First-principles data

Within r2SCAN+rVV10, LaYSe$_3$ (space group Pnma) (nonmagnetic calculation) is found to have a mean atomic volume of 26 Å^3/atom.
Within r2SCAN+rVV10, K$_2$Na$_4$Sr$_{12}$O$_{15}$ (space group P-3m1) is found to have a crystal density of 4.36 g/cc, an E$_{hull}$ (compound itself excluded from the hull) of 37 meV atom⁻¹ and a cohesion energy of 4.73 eV per atom.
Within r2SCAN+rVV10, Pb$_2$PtSn$_3$O$_{12}$ (space group Cmmm) is found to have a net magnetization of 0.0 μB/atom.
KNaBiS$_2$ (space group P-1) was studied in DD-r2SCANH with spin-orbit coupling, where its calculated VBM–CBM gap equals 2.2 eV.
The (021) surface of AgCuSiSe3 (space group Cc) was studied in DFT (r2SCAN), where its surface energy γ equals 0.3 J/m².
Within r2SCAN+rVV10, CdAl2Te4 (space group Pc) is found to have a crystal density of 4.98 g/cc and a cohesion energy of 3.24 eV per atom. Experimentally, CdAl2Te4 (tetragonal) has a density of 5.1 g/cm³ (experimental density).
BiSb$_2$AsO$_6$ (space group P-1) was studied in DFT (r2SCAN), where its mean atomic volume equals 18 Å^3/atom.
LiAlO2 (space group I-42d) was studied in r2SCAN+U, where its calculated smallest direct gap equals 6.11 eV.
tetragonal SrSnO3 (space group I4/mcm) was studied in hybrid DFT (HSE06), where its calculated VBM–CBM gap equals 3.5 eV. In experiments on SrSnO3 (Pnma), the band gap is 4.0 eV (approximate value).
F$_{i}$ in Ga$_2$SiO$_5$ (space group C2/c) was studied in the study of a defect (r2SCAN, against HSE06's band edges, with one trapped carrier's self-interaction removed), where its formation energy of the defect with the Fermi level at mid-gap, under growth conditions that favour it equals 4.09 eV and its E$_f$(F_i) at E$_F$ = E$_{VBM}$ + E$_g$/2 with μ_F at its elemental value equals 1.34 eV.
Within DFT (r2SCAN), Pt$_2$Te$_3$ (space group R-3c) is found to have a net magnetization of 0.0 μB/atom.
Within DFT (r2SCAN), CeRh$_2$As (space group Pnma) is found to have a crystal density of 9.73 g/cc, an E$_{hull}$ (compound itself excluded from the hull) of 56 meV atom⁻¹, a cohesion energy of 5.37 eV per atom and an electronic density of states at the Fermi level N(E$_F$) of 0.97 per eV per atom.